Computed values

compound  symmetry  case  method  remark  result
α-quartz germanium oxide  -  H interstitial defect next to N replacing O (H_i–N_O), defect charge +1, C1 point symmetry  RPBE at r2SCAN's lattice  -  H...O separation between the hydrogen of the defect and the closest acceptor it points towards 2.14 Å; length of the defect's N-H bond 1.038 Å
amorphous indium gallium zinc oxide with an atomic ratio of In:Ga:Zn = 1:3:6  -  Ga atom (bonded to 5 O; 3.52 Å from the defect) at an O vacancy with one H 3.6 Å away (charge -1; as H on metal; the missing O was bonded to 4 Zn; the metals nearest to the vacant site are Zn at 1.6 Å, In at 1.6 Å, Zn at 1.9 Å, Zn at 3.3 Å and Zn at 3.5 Å)  HSE06 on r2SCAN geometries  such values missed their lab check; a learned potential made the glass; metals trap two of the electrons, and in HSE06 such forms are almost never as stable as charge +1  ⁷¹Ga quadrupole coupling constant (C_Q) 10.0 MHz
monoclinic zirconium oxide  P2_1/c  Mg replacing Zr (Mg_Zr), defect charge 0, C1 point symmetry  PBEsol at r2SCAN's lattice  -  mean Mg–O distance (defect Mg to 4 O neighbours) 2.084 Å; oxygen–oxygen bond distance in the defect centre 1.477 Å
bare Pt(111)  -  ordered monolayer of the alkyne C14H26 (R-C≡CH → RCC* + ½ H2, R = dodecyl), 5 molecules per nm², 1 per cell  rev-vdW-DF2  this kind of calculation missed its lab check; such changes were mostly too negative  change in work function after coating (Δφ) -2.30 eV
the reactant complex of the gas-phase protolysis Ga(CH3O)2F + CH3OH → Ga(CH3O)3 + HF  -  singlet  PBE0-D3(BJ)//ωB97X-D3(BJ)  not checked against measurements  ΔH(298 K) relative to separated reactants -83.8 kJ mol⁻¹
amorphous HfO2 film on amorphous In3GaZn2O8  -  O atom (bonded to 1 H at 0.97 Å and 2 Hf at 2.10 to 2.29 Å; bonded to the added H; 1.4 Å into the amorphous HfO2 from the interface) at an O vacancy with added 2 H (charge +4; 0.7 Å into the amorphous HfO2 from the interface) in a stack  HSE06 ΔSCF  atoms' shifts narrowly missed their lab check; one small model of the interface; includes a wider rearrangement of the stack; the passivant doesn't stay bonded at the defect  O 1s CLS vs. the same atom with the defect absent 2.55 eV
aqueous cleavage of the Zn-O bond of Zn(OH)(H2O)2-OZn(OH)(H2O)2 (a cluster model of an oxide of In, Ga, Zn or Sn, such as IGZO or ITO) by Cl⁻  -  microsolvated by 3 extra waters, 1 mol/L etchant, metal binds the entering ligand first  ωB97M-V/SMD//B3LYP-D4  this method missed its lab check; includes the metal's uptake of water; the metal may hold too few waters; forms with a further bridge, which can be much lower, were left out  G(reactant complex) − G(separated reactants) at 25 °C -10.3 kJ mol⁻¹; Gibbs energy with respect to the infinitely separated reactants of the intermediate with the bond intact and a new group other than water coordinated to the metal at 25 °C -32.3 kJ mol⁻¹
bixbyite indium sesquioxide  Ia-3  F replacing O next to C replacing O (F_O–C_O), charge 0, spin 1/2, about C1 symmetry, nucleus: O with 4 In at 2.13 to 2.22 Å, 3.42 Å from the atom with the most spin  DD-PBE0 on HSE06 geometries  this charge is never the stable one  ¹⁷O A_iso -10.5 MHz; electron–nuclear dipolar coupling constant T for ¹⁷O (A∥ = A_iso + 2T) -5.00 MHz; nuclear quadrupole coupling constant of ¹⁷O 1.39 MHz; Voronoi spin population of the atom 0.030 electrons
amorphous indium gallium zinc oxide with an atomic ratio of In:Ga:Zn = 3:2:1  -  Zn atom (bonded to 4 O; 2.98 Å from the defect) at interstitial H (charge +1; as a hydroxyl; nearest metals Ga at 2.5 Å, In at 2.6 Å, In at 2.7 Å, In at 2.8 Å and In at 2.8 Å)  HSE06 on r2SCAN geometries  such values missed their lab check; a learned potential made the glass  zinc-67 quadrupolar coupling C_Q 23.5 MHz
cassiterite (stannic oxide)  -  Au interstitial defect (Au_i), lowest-energy structure on the migration pathway  HSE06 hybrid DFT  not checked against measurements  V_rel (q = +1, EF = VBM) 17.6 Å3; relaxation volume ΔV_rel of the +1 charge state, Fermi energy at the conduction band edge 26.5 Å3
LaF3(0001)  -  ligand transfer F* + SiF2Cl2 → Cl* + SiF3Cl, which hands Cl to a top La atom (originally bonded to 9 F), 1.33 nm^2 surface supercell  ωB97M-V//r2SCAN+rVV10  not checked against measurements  ΔE of the deepest bound state found vs. the separated reactants -1.62 eV
α-cristobalite SiO2(101) with 4.9 single silanols per nm²  -  band of the Hf-O stretch of OH bonded to Hf (one mode per cell) at the reacting site after the step Hf-O-H* + Hf(NMe2)4 → Hf-O-Hf(NMe2)3* + HNMe2 (earlier: HfCl4 binds at O-H and loses Cl as HCl, then H2O replaces the grafted group's Cl with OH, releasing HCl (three times)), 1.6 nm² cell  r2SCAN+rVV10  not checked against measurements; the product may have lower forms; less sure, as it couples to atoms that were held  IR intensity per cell with the field normal to the surface 0.5 km/mol